DFT results

r2SCAN meta-GGA run on tetragonal As2NdNi2 (I4/mmm, #139) finished: imaginary part of the interband dielectric function at 0.5 eV = 44, imaginary part of the interband dielectric function at 0.75 eV = 39, imaginary part of the interband dielectric function at 1 eV = 33, imaginary part of the interband dielectric function at 1.25 eV = 21, imaginary part of the interband dielectric function at 1.5 eV = 20, imaginary part of the interband dielectric function at 2 eV = 13
r2SCAN meta-GGA run on orthorhombic AlSi2Th2 (Immm, #71) finished: imaginary part of the interband dielectric function at 3 eV = 17, imaginary part of the interband dielectric function at 5 eV = 8.5
r2SCAN meta-GGA run on orthorhombic Nb14PtRh (Cmmm, #65) finished: imaginary part of the interband dielectric function at 0.5 eV = 137, imaginary part of the interband dielectric function at 0.75 eV = 90, imaginary part of the interband dielectric function at 1 eV = 62, imaginary part of the interband dielectric function at 1.25 eV = 47, imaginary part of the interband dielectric function at 1.5 eV = 35, imaginary part of the interband dielectric function at 2 eV = 26
r2SCAN meta-GGA run on orthorhombic Ag4AuZn3 (Pmm2, #25) finished: imaginary part of the interband dielectric function at 3 eV = 7.6, imaginary part of the interband dielectric function at 5 eV = 3.6
r2SCAN meta-GGA run on TaNi2Cu (Pmmn) finished: imaginary part of the interband dielectric function at 0.5 eV = 28, imaginary part of the interband dielectric function at 0.75 eV = 28, imaginary part of the interband dielectric function at 1 eV = 25, imaginary part of the interband dielectric function at 1.25 eV = 27, imaginary part of the interband dielectric function at 1.5 eV = 26, imaginary part of the interband dielectric function at 2 eV = 26
r2SCAN meta-GGA run on monoclinic RhRuTe4 (P2_1/c, #14) finished: imaginary part of the interband dielectric function at 3 eV = 20, imaginary part of the interband dielectric function at 5 eV = 8.0
r2SCAN meta-GGA run on tetragonal Mo2N6Y3 (I4/mmm, #139) finished: imaginary part of the interband dielectric function at 3 eV = 9.6, imaginary part of the interband dielectric function at 5 eV = 7.4
r2SCAN meta-GGA run on tetragonal CeCoGe (P4/nmm, #129) finished: imaginary part of the interband dielectric function at 0.5 eV = 29, imaginary part of the interband dielectric function at 0.75 eV = 32, imaginary part of the interband dielectric function at 1 eV = 31, imaginary part of the interband dielectric function at 1.25 eV = 26, imaginary part of the interband dielectric function at 1.5 eV = 21, imaginary part of the interband dielectric function at 2 eV = 16
r2SCAN meta-GGA run on orthorhombic Rh2SiTa (Cmcm, #63) finished: imaginary part of the interband dielectric function at 3 eV = 22, imaginary part of the interband dielectric function at 5 eV = 9.3
r2SCAN meta-GGA run on MgHf2N3 (Pnma) finished: imaginary part of the interband dielectric function at 0.5 eV = 14, imaginary part of the interband dielectric function at 0.75 eV = 8.3, imaginary part of the interband dielectric function at 1 eV = 8.7, imaginary part of the interband dielectric function at 1.25 eV = 5.6, imaginary part of the interband dielectric function at 1.5 eV = 3.7, imaginary part of the interband dielectric function at 2 eV = 1.9
r²SCAN+rVV10 run on triclinic CuHTe (P-1, #2) finished: imaginary part of the interband dielectric function at 0.5 eV = 14, imaginary part of the interband dielectric function at 0.75 eV = 6.7, imaginary part of the interband dielectric function at 1 eV = 3.9, imaginary part of the interband dielectric function at 1.25 eV = 2.0, imaginary part of the interband dielectric function at 1.5 eV = 1.6, imaginary part of the interband dielectric function at 2 eV = 1.1
r2SCAN meta-GGA run on rhombohedral CuGePSe (R3m, #160) finished: imaginary part of the interband dielectric function at 0.5 eV = 7.4, imaginary part of the interband dielectric function at 0.75 eV = 6.5, imaginary part of the interband dielectric function at 1 eV = 7.8, imaginary part of the interband dielectric function at 1.25 eV = 8.8, imaginary part of the interband dielectric function at 1.5 eV = 7.6, imaginary part of the interband dielectric function at 2 eV = 4.7
r2SCAN meta-GGA run on orthorhombic Nb13Ti3 (Amm2, #38) finished: imaginary part of the interband dielectric function at 0.5 eV = 140, imaginary part of the interband dielectric function at 0.75 eV = 50, imaginary part of the interband dielectric function at 1 eV = 28, imaginary part of the interband dielectric function at 1.25 eV = 21, imaginary part of the interband dielectric function at 1.5 eV = 17, imaginary part of the interband dielectric function at 2 eV = 15
r2SCAN meta-GGA run on orthorhombic BaMg4Zn2 (Cmmm, #65) finished: imaginary part of the interband dielectric function at 0.5 eV = 71, imaginary part of the interband dielectric function at 0.75 eV = 44, imaginary part of the interband dielectric function at 1 eV = 39, imaginary part of the interband dielectric function at 1.25 eV = 24, imaginary part of the interband dielectric function at 1.5 eV = 21, imaginary part of the interband dielectric function at 2 eV = 11
r2SCAN meta-GGA run on beta′-AgZn (Pm-3m) finished: imaginary part of the interband dielectric function at 0.5 eV = 2.4, imaginary part of the interband dielectric function at 0.75 eV = 0.60, imaginary part of the interband dielectric function at 1 eV = 0.28, imaginary part of the interband dielectric function at 1.25 eV = 0.14, imaginary part of the interband dielectric function at 1.5 eV = 0.09, imaginary part of the interband dielectric function at 2 eV = 1.9
r2SCAN meta-GGA run on Sc2Hf3ZrN6 (C2/m) finished: imaginary part of the interband dielectric function at 3 eV = 1.2, imaginary part of the interband dielectric function at 5 eV = 4.5
r2SCAN meta-GGA run on tetragonal Al2AuPt9 (P4/mmm, #123) finished: imaginary part of the interband dielectric function at 3 eV = 12, imaginary part of the interband dielectric function at 5 eV = 5.5
r2SCAN meta-GGA run on trigonal Au2BaLaZn2 (P-3m1, #164) finished: imaginary part of the interband dielectric function at 0.5 eV = 68, imaginary part of the interband dielectric function at 0.75 eV = 58, imaginary part of the interband dielectric function at 1 eV = 45, imaginary part of the interband dielectric function at 1.25 eV = 23, imaginary part of the interband dielectric function at 1.5 eV = 16, imaginary part of the interband dielectric function at 2 eV = 8.6
r2SCAN meta-GGA run on orthorhombic BiO6P2 (Cmcm, #63) finished: imaginary part of the interband dielectric function at 3 eV = 0.16, imaginary part of the interband dielectric function at 5 eV = 2.7
r2SCAN meta-GGA run on rhombohedral Hf2PtV3 (R-3m, #166) finished: imaginary part of the interband dielectric function at 0.5 eV = 64, imaginary part of the interband dielectric function at 0.75 eV = 64, imaginary part of the interband dielectric function at 1 eV = 50, imaginary part of the interband dielectric function at 1.25 eV = 43, imaginary part of the interband dielectric function at 1.5 eV = 41, imaginary part of the interband dielectric function at 2 eV = 30
r²SCAN+rVV10 run on tetragonal Au4Ba2GeSb3 (P-4m2, #115) finished: imaginary part of the interband dielectric function at 3 eV = 12, imaginary part of the interband dielectric function at 5 eV = 7.1
r2SCAN meta-GGA run on orthorhombic B10Ca2Pt (Pbam, #55) finished: imaginary part of the interband dielectric function at 0.5 eV = 3.2, imaginary part of the interband dielectric function at 0.75 eV = 1.6, imaginary part of the interband dielectric function at 1 eV = 1.3, imaginary part of the interband dielectric function at 1.25 eV = 2.3, imaginary part of the interband dielectric function at 1.5 eV = 6.9, imaginary part of the interband dielectric function at 2 eV = 14
r2SCAN meta-GGA run on Fe3Ir (P4/mmm) finished: imaginary part of the interband dielectric function at 3 eV = 18, imaginary part of the interband dielectric function at 5 eV = 7.3
r2SCAN meta-GGA run on cubic BIn2Pd6 (Fm-3m, #225) finished: imaginary part of the interband dielectric function at 3 eV = 8.0, imaginary part of the interband dielectric function at 5 eV = 6.2
r2SCAN meta-GGA run on monoclinic Ba2Ga2Rh (C2/m, #12) finished: imaginary part of the interband dielectric function at 3 eV = 7.9, imaginary part of the interband dielectric function at 5 eV = 3.7
r2SCAN meta-GGA run on monoclinic GeRu2Zn6 (C2/m, #12) finished: imaginary part of the interband dielectric function at 0.5 eV = 59, imaginary part of the interband dielectric function at 0.75 eV = 40, imaginary part of the interband dielectric function at 1 eV = 31, imaginary part of the interband dielectric function at 1.25 eV = 21, imaginary part of the interband dielectric function at 1.5 eV = 20, imaginary part of the interband dielectric function at 2 eV = 18
r2SCAN meta-GGA run on hexagonal IrPtSi2Zn4 (P-6m2, #187) finished: imaginary part of the interband dielectric function at 3 eV = 16, imaginary part of the interband dielectric function at 5 eV = 10
r2SCAN meta-GGA run on Ba2MgRh4Sn3 (P-4m2) finished: imaginary part of the interband dielectric function at 3 eV = 8.2, imaginary part of the interband dielectric function at 5 eV = 3.9
r2SCAN meta-GGA run on Hf2ZrTaN (P4/mmm) finished: imaginary part of the interband dielectric function at 0.5 eV = 24, imaginary part of the interband dielectric function at 0.75 eV = 25, imaginary part of the interband dielectric function at 1 eV = 28, imaginary part of the interband dielectric function at 1.25 eV = 30, imaginary part of the interband dielectric function at 1.5 eV = 33, imaginary part of the interband dielectric function at 2 eV = 19
r2SCAN meta-GGA run on tetragonal PdRh4Ru (P4/mmm, #123) finished: imaginary part of the interband dielectric function at 0.5 eV = 235, imaginary part of the interband dielectric function at 0.75 eV = 115, imaginary part of the interband dielectric function at 1 eV = 73, imaginary part of the interband dielectric function at 1.25 eV = 57, imaginary part of the interband dielectric function at 1.5 eV = 42, imaginary part of the interband dielectric function at 2 eV = 28
r2SCAN meta-GGA run on Sc6CO3N2 (C2/m) finished: imaginary part of the interband dielectric function at 0.5 eV = 1.3, imaginary part of the interband dielectric function at 0.75 eV = 0.39, imaginary part of the interband dielectric function at 1 eV = 0.24, imaginary part of the interband dielectric function at 1.25 eV = 0.19, imaginary part of the interband dielectric function at 1.5 eV = 0.46, imaginary part of the interband dielectric function at 2 eV = 0.63
r2SCAN meta-GGA run on orthorhombic C2LaMn (Amm2, #38) finished: imaginary part of the interband dielectric function at 3 eV = 12, imaginary part of the interband dielectric function at 5 eV = 6.5